Computed values

formula & system & method & In-P Wiberg bond order (bond to the leaving group) & intrinsic atomic orbital charge on the central In [e] & intrinsic atomic orbital charge on the leaving P [e] & In-Br Wiberg bond order (new bond) \\
\hline
INT2 for In–P cleavage by HBr in the InP cluster model In(OH)$_2$(H$_2$O)-PH$_2$ in aqueous solution & 3 further explicit waters, etchant at 1 mol/L, its parts already together, a path on which the metal first binds the new group; at this point: with the bond whole and a new group other than water on the metal & ωB97M-V/SMD//B3LYP-D4 & 0.45 & 1.31 & 0.20 & 0.73 \\